Computed values

[GGA-PBEsol] Co2NiCu2Al5 (P4mm), +1.5% biaxial strain in the (001) plane: εzz (z normal to the (001) plane) = -1.780 %